DFT results

GaAl2PSb2 (space group Imm2) | r2SCAN+SOC | atomic volume: 26.0 Å³ per atom
Al₂GaNiSr₂ (space group P-6m2, #187) | r2SCAN | ρ: 3.911 g/cc | average nearest-neighbor distance ⟨dNN⟩: 2.776 Å | a-axis lattice constant: 4.275 Å | c lattice constant: 9.596 Å | mean distance d_avg of the 3 nearest atoms from the Ni site: 2.468 Å
SnSi4Ge2C (space group Cm), -1.5% biaxial strain in the (001) plane | HISS (remark: doubtful) | energy relative to the unstrained structure: 6.088 meV per atom
Ba₄FIN₂ (space group R-3m, #166) | HSE06 | theoretical lowest direct band-gap energy E_dir: 1.951 eV | reciprocal of the direction-averaged inverse hole effective mass: 2.248 m_0 | modulus of rigidity (Hill average): 20.24 GPa | polycrystalline Young's modulus (Hill): 52.48 GPa | elastic stiffness coefficient c11: 73.13 GPa | elastic stiffness coefficient c12: 32.03 GPa
Al₂GaP₃ (space group I-4m2, #119), under 0.5 GPa pressure | PBEsol (remark: without LO-TO splitting) | top zone-centre optical mode: 451 cm-1
Ga3AlPAs3 (space group Pmm2), +1% biaxial strain in the (001) plane | HSE06 | theoretical VBM–CBM gap: 1.83 eV
CdCsLiS₂ (space group P3m1, #156) | HSE06 | theoretical VBM–CBM gap: 2.49 eV
Ag₂GeHgS₂Se₂ (space group Fmm2, #42) | WC | atomic volume: 24.2 Å³ per atom
Cs₂HgPbS₄ (space group C2, #5) | LAK (remark: doubtful: it includes the strain energy of another functional's geometry) | ΔHf: -0.76 eV/atom
Ba2HgO2Cl2 (space group C2/m) | r2SCAN | ρ: 5.509 g/cc | average nearest-neighbor distance ⟨dNN⟩: 2.541 Å | b-axis length: 4.213 Å | c lattice constant: 8.044 Å | lattice angle β of the conventional cell: 120.9 deg | mean distance d_avg of the 3 nearest atoms from the Ba site: 2.592 Å
BaCuAgSnS3Se (space group P1) | PBEsol+D3(BJ) | reciprocal of the direction-averaged inverse hole effective mass: 0.695 m_0
Se₂SnZn (space group P6₃mc, #186) | sX-LDA | theoretical VBM–CBM gap: 0.77 eV
MoP₅Ta₂Ti₂ (space group P-6m2, #187) | r2SCAN | ρ: 7.601 g/cc | average nearest-neighbor distance ⟨dNN⟩: 2.495 Å | a-axis lattice constant: 3.313 Å | c lattice constant: 16.28 Å | mean distance d_avg of the 6 nearest atoms from the Ti site: 2.520 Å
La₂SbTe (space group R3m, #160) | vdW-DF-cx | atomic volume: 33.8 Å³ per atom
GeIrLiZr (space group F-43m, #216) | MS2 | ΔHf: -0.78 eV/atom
Sc3Au2Sn3 (space group P-62m) | GAM | theoretical VBM–CBM gap: 0.00 eV